First-principles data

| Compound | Space group | System | Method | Result | experimental value |
|---|---|---|---|---|---|
| TiO₂ | Pnma | (001) surface plane, 13.6 Å thick film | r2SCAN | specific surface energy 0.85 J/m² | TiO2 (rutile, P42/mnm): mean surface energy 2.2 J/m² (anhydrous surface) |
| Fe₂As | P4/nmm | (100) surface plane, 7.1 Å thick film | PBEsol | mean nearest-neighbour distance 2.398 Å; slab thickness between the outermost nuclei 6.143 Å; shortest nearest-neighbor distance 2.365 Å | - |